First-principles data

## InPd₄Sb₃ (space group Imm2, #44), (010) slab, 11.2 Å thick film
LDA results
remark: doubtful: it includes the strain energy of another functional's geometry
specific surface energy: 1.43 J m-2

## scheelite-type cesium pertechnetate (space group I4₁/a, #88), (001) slab, 13.9 Å thick film
PBEsol results
specific surface energy: 0.11 J m-2

## lutetium polonide (LuPo) (space group Fm3̄m, #225), (110) slab, 10.9 Å thick film
HSE06 results
remark: doubtful: it includes the strain energy of another functional's geometry
specific surface energy: 0.51 J m-2

## aluminum tetraoxycarbide (Al₄CO₄) (space group Cmc2₁, #36), selenium substituting for carbon, 1 of 6 replaced
HSE06 results
substitution energy: 3.91 eV

## BaRu₂Ge₂ (space group Fddd, #70), (100) slab, 6.3 Å thick film
r2SCAN+SOC results
calculated E_gap: 0.00 eV

## Y₃Rh₂NiIn₃ (space group P31m, #157), scandium substituting for yttrium, 1 of 9 replaced
r2SCAN results
substitution energy: 0.26 eV

## Pt₅Cu₇ (space group C2/m, #12)
PBEsol results
electronic DOS in a window of about ±0.4 eV centered on the Fermi energy: 0.681 states/eV per atom

## KNa2Au3P2 (space group R-3m), neutral K-on-Au antisite, 32-atom cell
B3PW91 results
calculated largest energy gap near the Fermi level: 1.188 eV
calculated electronic gap between occupied and empty levels: 1.188 eV

## Mg₅Sc₃ (space group I4/mmm, #139), (100) slab, 7.5 Å thick film
MACE-MPA-0 (machine-learned potential) results
specific surface energy: 0.93 J m-2

## Mo2STe3 (space group C2/m), sheet, 4 layers
HISS+SOC results
calculated E_gap: 1.05 eV

## γ-nickel orthosilicate, palladium substituting for nickel, 1 of 8 replaced
HSE06 results
maximum local spin moment: 1.727 Bohr magnetons

## ordered FeGa₀.₂₅Al₀.₇₅ (space group Pmmm, #47), ruthenium substituting for iron (next to 8 Al), 1 of 16 replaced
r2SCAN results
remark: doubtful: it includes the strain energy of another functional's geometry
substitution energy: -1.04 eV

## MnRh₃Ga₂ (space group P3̄m1, #164), (112̄0) slab, 6.3 Å thick film
PBEsol results
avg. NN distance rNN: 2.526 Å
distance between the top and bottom atomic planes of the slab: 4.376 Å
minimum distance between any two atoms: 2.486 Å

## In5Sb3S3 (space group Pmm2)
HSE06 results
V/N: 33.3 Å³ per atom

## Pt₂Pd₈Bi (space group C2/m, #12), (100) slab, 20.7 Å thick film
HSE06 results
electronic DOS in a window of about ±0.2 eV centered on the Fermi energy: 0.663 states/eV per atom

## NbSi (space group P213), Ta substituting for Nb, 1 in 16
HSE06 results
substitution energy: 0.03 eV